| Compound | Space group | Functional | Remark | Result |
|---|---|---|---|---|
| FeScGeSe5 | Cmc21, orthorhombic | r²SCAN+rVV10 | - | largest atom-resolved magnetic moment 3.44 Bohr magnetons; magnetization 0.00 T; lowest energy among non-FM spin configurations, referenced to FM -314 meV per magnetic atom |
| GdGaO2 | P2/m, monoclinic | r2SCAN | the magnetic order is undecided | largest atom-resolved magnetic moment 6.84 Bohr magnetons; magnetization 0.00 T; magnitude of the spin polarization at the Fermi level 2 %; lowest energy among non-FM spin configurations, referenced to FM -3 meV per magnetic atom |
| MgRuO4 | I41md, tetragonal | r2SCAN | the magnetic order is undecided | largest atom-resolved magnetic moment 0.90 Bohr magnetons; magnetization 0.36 T; lowest energy among non-FM spin configurations, referenced to FM 1 meV per magnetic atom |
| Rb3NaFe12O20 | F23 | r²SCAN+U | - | largest atom-resolved magnetic moment 3.67 Bohr magnetons; magnetization 0.00 T; lowest energy among non-FM spin configurations, referenced to FM -285 meV per magnetic atom |